[r2SCAN+rVV10] RbLa₂CuS₆ in Imm2: magnetization M = 0.00 Bohr magnetons per atom
[PBE] B2 VRu: maximum atomic magnetic moment μ_max = 0.57 μB, magnetization = 0.25 T, absolute DOS spin polarization at EF = 48 %, magnetic energy difference ΔE = E_other − EFM (lowest-energy other order) = 5 meV per magnetic atom
[r2SCAN+U] P2-NaCoO2 in P63/mmc: magnetization M = 0.00 Bohr magnetons per atom
[PBEsol+DMFT at 600 K with a fixed double counting, paramagnetic] SrNi₄Cu in P6̄m2, double counting: fixed, kelvin: 600: DMFT bandgap Eg in the PM phase = 0.0 eV, DMFT mass enhancement = 1.9, DMFT Sommerfeld coefficient per mole of formula units = 50.4 mJ/(mol K²), largest screened local moment along one axis from paramagnetic DMFT = 0.3 μB, largest single-axis instantaneous local moment from dynamical mean-field theory = 0.99 μB